Simulation summary

With PBE0, we obtain for Al2 As1 Sb1 (space group R3m) (under uniaxial strain of +1% in the [11-20] direction) a calculated bandgap of 1.66 eV.
Calculations on Ir2 Nb1 Ta1 (space group P4/mmm) ((001) in-plane biaxial strain of +1.6%, no out-of-plane cell relaxation) with MACE-MPA-0 (machine-learned potential) yield a total energy per atom referenced to zero strain of 14.82 meV/atom and a ⟨σ_∥⟩ (tension positive) of 8.864 GPa.